First-principles data

| Formula | Symmetry | System | Theory | Result |
|---|---|---|---|---|
| EuFe$_2$PAs | No. 107 | under uniaxial strain of -0.8% in the [100] direction | PBE | volume 16.1 Å³ per atom |
| NbAs2 | C2/m | started as C2/m | PET-MAD-S 1.6 (machine-learned potential) | shear modulus (Hill average) 72.74 GPa; Young's modulus (Hill average) 179.1 GPa |
| CoAuIn$_4$ | No. 166 | -1.2% isotropic strain within the (10$\bar{1}$0) plane | CHGNet 0.3.0 (machine-learned potential) | volume 21.9 Å³ per atom |
| RbLuV2O7 | P4/mmm | - | PBE+U | formation energy -2.67 eV per atom |
| V$_4$NbN$_5$ | No. 166 | - | MACE-MPA-0 (machine-learned potential) | formation energy -1.02 eV per atom |
| In$_3$Al$_2$BN$_6$ | No. 157 | - | GW (G0W0 from PBE) | calculated band gap 1.43 eV |
| MoCoNiSi$_6$ | No. 107 | - | PBEsol | volume 13.6 Å³ per atom |
| TiWN$_2$ | No. 187 | - | PBEsol | volume 9.8 Å³ per atom |